Computed values

## Sn2CuBa in R-3m, no. 166
DFT (PBEsol) results
ρ0λ averaged over transport directions: 22.69 10⁻¹⁶ Ω m²
ρλ figure of merit for basal-plane transport: 20.34 10⁻¹⁶ Ω m²
out-of-plane (c-axis) ρλ product: 29.48 10⁻¹⁶ Ω m²
Poisson's ratio νH in the Hill approximation: 0.272
polycrystalline longitudinal elastic wave velocity vl: 3.580 km s⁻¹
shear sound speed (polycrystalline): 2.004 km s⁻¹

## ordered PdGe0.5Si0.5 in P4mm, no. 99
DFT (PBEsol) results
ρ0λ averaged over transport directions: 14.78 10⁻¹⁶ Ω m²
ρλ figure of merit for basal-plane transport: 16.59 10⁻¹⁶ Ω m²
out-of-plane (c-axis) ρλ product: 12.14 10⁻¹⁶ Ω m²
Poisson's ratio νH in the Hill approximation: 0.361

## ZnCuIr2 in P4mm, no. 99
DFT (PBEsol) results
ρ0λ averaged over transport directions: 9.708 10⁻¹⁶ Ω m²
ρλ figure of merit for basal-plane transport: 8.670 10⁻¹⁶ Ω m²
out-of-plane (c-axis) ρλ product: 12.77 10⁻¹⁶ Ω m²
Poisson's ratio νH in the Hill approximation: 0.302
polycrystalline longitudinal elastic wave velocity vl: 4.698 km s⁻¹
shear sound speed (polycrystalline): 2.504 km s⁻¹

## ScRh2Ni in P4/mmm, on the lattice of ScRh2Pt
DFT (PBEsol) results
ρ0λ averaged over transport directions: 7.080 10⁻¹⁶ Ω m²
ρλ figure of merit for basal-plane transport: 6.644 10⁻¹⁶ Ω m²
out-of-plane (c-axis) ρλ product: 8.149 10⁻¹⁶ Ω m²

## CuTa in P-6m2, no. 187
DFT (PBEsol) results
ρ0λ averaged over transport directions: 9.894 10⁻¹⁶ Ω m²
ρλ figure of merit for basal-plane transport: 9.800 10⁻¹⁶ Ω m²
out-of-plane (c-axis) ρλ product: 10.09 10⁻¹⁶ Ω m²
Poisson's ratio νH in the Hill approximation: 0.356
polycrystalline longitudinal elastic wave velocity vl: 4.309 km s⁻¹
shear sound speed (polycrystalline): 2.037 km s⁻¹

## Zr2GaC in R3m
DFT (PBEsol) results
ρ0λ averaged over transport directions: 18.10 10⁻¹⁶ Ω m²
ρλ figure of merit for basal-plane transport: 13.49 10⁻¹⁶ Ω m²
out-of-plane (c-axis) ρλ product: 57.25 10⁻¹⁶ Ω m²
Poisson's ratio νH in the Hill approximation: 0.232
polycrystalline longitudinal elastic wave velocity vl: 6.164 km s⁻¹
shear sound speed (polycrystalline): 3.640 km s⁻¹

## In2Ir in P4/mmm, no. 123
DFT (PBEsol) results
ρ0λ averaged over transport directions: 15.91 10⁻¹⁶ Ω m²
ρλ figure of merit for basal-plane transport: 16.56 10⁻¹⁶ Ω m²
out-of-plane (c-axis) ρλ product: 14.74 10⁻¹⁶ Ω m²
Poisson's ratio νH in the Hill approximation: 0.317
polycrystalline longitudinal elastic wave velocity vl: 3.877 km s⁻¹
shear sound speed (polycrystalline): 2.007 km s⁻¹

## RhPdSc2 in P4/mmm, no. 123
DFT (PBEsol) results
ρ0λ averaged over transport directions: 10.69 10⁻¹⁶ Ω m²
ρλ figure of merit for basal-plane transport: 12.88 10⁻¹⁶ Ω m²
out-of-plane (c-axis) ρλ product: 7.976 10⁻¹⁶ Ω m²
Poisson's ratio νH in the Hill approximation: 0.352
polycrystalline longitudinal elastic wave velocity vl: 5.149 km s⁻¹
shear sound speed (polycrystalline): 2.463 km s⁻¹

## MoTaCN in R3m, no. 160
DFT (PBEsol) results
ρ0λ averaged over transport directions: 9.679 10⁻¹⁶ Ω m²
ρλ figure of merit for basal-plane transport: 7.116 10⁻¹⁶ Ω m²
out-of-plane (c-axis) ρλ product: 34.59 10⁻¹⁶ Ω m²
Poisson's ratio νH in the Hill approximation: 0.400

## ZnTa2C in R-3m, no. 166
DFT (PBEsol) results
ρ0λ averaged over transport directions: 24.56 10⁻¹⁶ Ω m²
ρλ figure of merit for basal-plane transport: 25.81 10⁻¹⁶ Ω m²
out-of-plane (c-axis) ρλ product: 22.39 10⁻¹⁶ Ω m²
Poisson's ratio νH in the Hill approximation: 0.285
polycrystalline longitudinal elastic wave velocity vl: 5.020 km s⁻¹
shear sound speed (polycrystalline): 2.754 km s⁻¹

## CuAu2Si in P4/mmm, no. 123
DFT (PBEsol) results
ρ0λ averaged over transport directions: 9.776 10⁻¹⁶ Ω m²
ρλ figure of merit for basal-plane transport: 9.897 10⁻¹⁶ Ω m²
out-of-plane (c-axis) ρλ product: 9.544 10⁻¹⁶ Ω m²
Poisson's ratio νH in the Hill approximation: 0.423

## AgAuMgSr in R3m, no. 160
DFT (PBEsol) results
ρ0λ averaged over transport directions: 13.23 10⁻¹⁶ Ω m²
ρλ figure of merit for basal-plane transport: 11.03 10⁻¹⁶ Ω m²
out-of-plane (c-axis) ρλ product: 22.05 10⁻¹⁶ Ω m²
Poisson's ratio νH in the Hill approximation: 0.286
polycrystalline longitudinal elastic wave velocity vl: 3.211 km s⁻¹
shear sound speed (polycrystalline): 1.758 km s⁻¹

## AuTi2C in R-3m, no. 166
DFT (PBEsol) results
ρ0λ averaged over transport directions: 9.738 10⁻¹⁶ Ω m²
ρλ figure of merit for basal-plane transport: 7.603 10⁻¹⁶ Ω m²
out-of-plane (c-axis) ρλ product: 22.21 10⁻¹⁶ Ω m²
Poisson's ratio νH in the Hill approximation: 0.334
polycrystalline longitudinal elastic wave velocity vl: 5.311 km s⁻¹
shear sound speed (polycrystalline): 2.650 km s⁻¹

## ordered RuNiGe0.5Si0.5 in P4mm, no. 99
r2SCAN meta-GGA results
ρ0λ averaged over transport directions: 18.38 10⁻¹⁶ Ω m²
ρλ figure of merit for basal-plane transport: 17.52 10⁻¹⁶ Ω m²
out-of-plane (c-axis) ρλ product: 20.37 10⁻¹⁶ Ω m²

## SnNiMo in P6_3/mmc, no. 194, at the lattice parameters of NbNiSn
r2SCAN meta-GGA results
ρ0λ averaged over transport directions: 17.23 10⁻¹⁶ Ω m²
ρλ figure of merit for basal-plane transport: 19.61 10⁻¹⁶ Ω m²
out-of-plane (c-axis) ρλ product: 13.87 10⁻¹⁶ Ω m²

## AgLa3 in P4/mmm, no. 123
DFT (PBEsol) results
ρ0λ averaged over transport directions: 10.67 10⁻¹⁶ Ω m²
ρλ figure of merit for basal-plane transport: 9.672 10⁻¹⁶ Ω m²
out-of-plane (c-axis) ρλ product: 13.46 10⁻¹⁶ Ω m²
Poisson's ratio νH in the Hill approximation: 0.278
polycrystalline longitudinal elastic wave velocity vl: 2.817 km s⁻¹
shear sound speed (polycrystalline): 1.563 km s⁻¹

## YLa2Ge in P4/mmm, no. 123
DFT (PBEsol) results
ρ0λ averaged over transport directions: 12.67 10⁻¹⁶ Ω m²
ρλ figure of merit for basal-plane transport: 13.05 10⁻¹⁶ Ω m²
out-of-plane (c-axis) ρλ product: 11.98 10⁻¹⁶ Ω m²
Poisson's ratio νH in the Hill approximation: 0.247
polycrystalline longitudinal elastic wave velocity vl: 3.720 km s⁻¹
shear sound speed (polycrystalline): 2.155 km s⁻¹

## LaPtNiGa in R3m
DFT (PBEsol) results
ρ0λ averaged over transport directions: 11.76 10⁻¹⁶ Ω m²
ρλ figure of merit for basal-plane transport: 10.18 10⁻¹⁶ Ω m²
out-of-plane (c-axis) ρλ product: 17.04 10⁻¹⁶ Ω m²
Poisson's ratio νH in the Hill approximation: 0.348
polycrystalline longitudinal elastic wave velocity vl: 3.788 km s⁻¹
shear sound speed (polycrystalline): 1.827 km s⁻¹

## CuPt2Ta in I4/mmm, no. 139
DFT (PBEsol) results
ρ0λ averaged over transport directions: 23.90 10⁻¹⁶ Ω m²
ρλ figure of merit for basal-plane transport: 27.88 10⁻¹⁶ Ω m²
out-of-plane (c-axis) ρλ product: 18.59 10⁻¹⁶ Ω m²
Poisson's ratio νH in the Hill approximation: 0.334
polycrystalline longitudinal elastic wave velocity vl: 4.691 km s⁻¹
shear sound speed (polycrystalline): 2.345 km s⁻¹

## CuPdTa in P-6m2, no. 187
DFT (PBEsol) results
ρ0λ averaged over transport directions: 7.882 10⁻¹⁶ Ω m²
ρλ figure of merit for basal-plane transport: 9.311 10⁻¹⁶ Ω m²
out-of-plane (c-axis) ρλ product: 6.030 10⁻¹⁶ Ω m²
Poisson's ratio νH in the Hill approximation: 0.346
polycrystalline longitudinal elastic wave velocity vl: 4.820 km s⁻¹
shear sound speed (polycrystalline): 2.339 km s⁻¹

## AgMgSr2 in R3m, no. 160
DFT (PBEsol) results
ρ0λ averaged over transport directions: 17.62 10⁻¹⁶ Ω m²
ρλ figure of merit for basal-plane transport: 16.52 10⁻¹⁶ Ω m²
out-of-plane (c-axis) ρλ product: 20.33 10⁻¹⁶ Ω m²
Poisson's ratio νH in the Hill approximation: 0.319
polycrystalline longitudinal elastic wave velocity vl: 2.897 km s⁻¹
shear sound speed (polycrystalline): 1.494 km s⁻¹

## CuPt2Y in I4/mmm, no. 139
DFT (PBEsol) results
ρ0λ averaged over transport directions: 14.60 10⁻¹⁶ Ω m²
ρλ figure of merit for basal-plane transport: 14.69 10⁻¹⁶ Ω m²
out-of-plane (c-axis) ρλ product: 14.41 10⁻¹⁶ Ω m²
Poisson's ratio νH in the Hill approximation: 0.347
polycrystalline longitudinal elastic wave velocity vl: 4.133 km s⁻¹
shear sound speed (polycrystalline): 2.002 km s⁻¹

## NbCu2 in P6/mmm
DFT (PBEsol) results
ρ0λ averaged over transport directions: 15.55 10⁻¹⁶ Ω m²
ρλ figure of merit for basal-plane transport: 29.33 10⁻¹⁶ Ω m²
out-of-plane (c-axis) ρλ product: 8.017 10⁻¹⁶ Ω m²
Poisson's ratio νH in the Hill approximation: 0.290
polycrystalline longitudinal elastic wave velocity vl: 5.779 km s⁻¹
shear sound speed (polycrystalline): 3.142 km s⁻¹

## AgCu in P-6m2, no. 187
DFT (PBEsol) results
ρ0λ averaged over transport directions: 7.804 10⁻¹⁶ Ω m²
ρλ figure of merit for basal-plane transport: 7.598 10⁻¹⁶ Ω m²
out-of-plane (c-axis) ρλ product: 8.251 10⁻¹⁶ Ω m²
Poisson's ratio νH in the Hill approximation: 0.360
polycrystalline longitudinal elastic wave velocity vl: 4.383 km s⁻¹
shear sound speed (polycrystalline): 2.052 km s⁻¹

## HfScN2 in R-3m, no. 166
DFT (PBEsol) results
ρ0λ averaged over transport directions: 10.27 10⁻¹⁶ Ω m²
ρλ figure of merit for basal-plane transport: 10.35 10⁻¹⁶ Ω m²
out-of-plane (c-axis) ρλ product: 10.11 10⁻¹⁶ Ω m²
Poisson's ratio νH in the Hill approximation: 0.199
polycrystalline longitudinal elastic wave velocity vl: 7.277 km s⁻¹
shear sound speed (polycrystalline): 4.463 km s⁻¹

## AuNiTi2 in P4mm, no. 99
DFT (PBEsol) results
ρ0λ averaged over transport directions: 12.63 10⁻¹⁶ Ω m²
ρλ figure of merit for basal-plane transport: 10.72 10⁻¹⁶ Ω m²
out-of-plane (c-axis) ρλ product: 19.64 10⁻¹⁶ Ω m²
Poisson's ratio νH in the Hill approximation: 0.321
polycrystalline longitudinal elastic wave velocity vl: 5.023 km s⁻¹
shear sound speed (polycrystalline): 2.580 km s⁻¹

## YLa3O in Pm-3m, no. 221
DFT (PBEsol) results
ρ0λ averaged over transport directions: 13.68 10⁻¹⁶ Ω m²
Poisson's ratio νH in the Hill approximation: 0.261
polycrystalline longitudinal elastic wave velocity vl: 3.939 km s⁻¹
shear sound speed (polycrystalline): 2.240 km s⁻¹
ΘD (elastic): 248.9 K

## AgZn2Nb in P4/mmm, no. 123
DFT (PBEsol) results
ρ0λ averaged over transport directions: 11.22 10⁻¹⁶ Ω m²
ρλ figure of merit for basal-plane transport: 9.638 10⁻¹⁶ Ω m²
out-of-plane (c-axis) ρλ product: 16.69 10⁻¹⁶ Ω m²
Poisson's ratio νH in the Hill approximation: 0.329
polycrystalline longitudinal elastic wave velocity vl: 4.813 km s⁻¹
shear sound speed (polycrystalline): 2.430 km s⁻¹

## Sc2SbTe in R-3m, no. 166
DFT (PBEsol) results
ρ0λ averaged over transport directions: 16.09 10⁻¹⁶ Ω m²
ρλ figure of merit for basal-plane transport: 15.69 10⁻¹⁶ Ω m²
out-of-plane (c-axis) ρλ product: 16.98 10⁻¹⁶ Ω m²
Poisson's ratio νH in the Hill approximation: 0.266
polycrystalline longitudinal elastic wave velocity vl: 4.592 km s⁻¹
shear sound speed (polycrystalline): 2.592 km s⁻¹

## HfZrAuZn in P4mm
DFT (PBEsol) results
ρ0λ averaged over transport directions: 14.12 10⁻¹⁶ Ω m²
ρλ figure of merit for basal-plane transport: 12.58 10⁻¹⁶ Ω m²
out-of-plane (c-axis) ρλ product: 18.71 10⁻¹⁶ Ω m²
Poisson's ratio νH in the Hill approximation: 0.403
polycrystalline longitudinal elastic wave velocity vl: 3.740 km s⁻¹
shear sound speed (polycrystalline): 1.505 km s⁻¹

## AlZnY2 in P4/mmm, no. 123
DFT (PBEsol) results
ρ0λ averaged over transport directions: 19.63 10⁻¹⁶ Ω m²
ρλ figure of merit for basal-plane transport: 17.87 10⁻¹⁶ Ω m²
out-of-plane (c-axis) ρλ product: 24.46 10⁻¹⁶ Ω m²
Poisson's ratio νH in the Hill approximation: 0.248
polycrystalline longitudinal elastic wave velocity vl: 4.937 km s⁻¹
shear sound speed (polycrystalline): 2.859 km s⁻¹

## Pd2PtIn in P4/mmm, no. 123
SOGGA11 results
ρ0λ averaged over transport directions: 10.26 10⁻¹⁶ Ω m²
ρλ figure of merit for basal-plane transport: 11.31 10⁻¹⁶ Ω m²
out-of-plane (c-axis) ρλ product: 8.652 10⁻¹⁶ Ω m²
Poisson's ratio νH in the Hill approximation: 0.359
polycrystalline longitudinal elastic wave velocity vl: 4.173 km s⁻¹
shear sound speed (polycrystalline): 1.959 km s⁻¹